First-principles data

Within HSE06-D3(BJ)//r2SCAN+rVV10 with a ωB97M-V cluster correction, the etch step (*O)4Si + HF(g) + HF(g) → (*O)3SiF + *OH + HF(g) (HF breaking the Si-O back bond, with a second HF as the proton's relay) on bare α-quartz SiO2(0001), closed by siloxane bridges (1.44 nm² cell) (remark: not checked against measurements; includes a rearrangement after desorption) is found to have a desorption energy of the gas-phase product of -0.32 eV.